DFT results

RhZn2Ga (P63/mmc), (0001) surface, 7.9 Å film by TM (remark: doubtful: it includes the strain energy of another functional's geometry) => surface energy per unit area 1.41 J/m^2